Computed values

Compound & Symmetry & Case & Theory & Remark & Ti-rich activation energy for diffusion via equilibrium vacancies [eV] & Si-rich activation energy for diffusion via equilibrium vacancies [eV] \\
\hline
TiSi & Pnma & Y migration by the vacancy mechanism, on Ti's site, paired with a vacancy of Ti, axes b < c < a, rich limits set by the pure elements or spontaneous vacancies, ignoring other compounds & RPBE on r2SCAN geometries & the same calculation in r2SCAN missed its lab check; diffusion in real samples may be far faster & 6.12 & 4.64 \\